Computed values

CdInGaSnN₄ (space group Pc, No. 7)
functional: r²SCAN+rVV10
magnetic moment per atom: 0.00 μB/atom

Fe3Cu (space group Fm-3m)
functional: PBEsol
phonon-limited resistivity along the most conductive direction at 300 K: 9.47 μΩ·cm
average phonon-limited current spin polarization: 79 %
magnitude of the mean phonon-limited current spin polarization: 79 %
largest phonon-limited transport spin polarisation along any direction: 79 %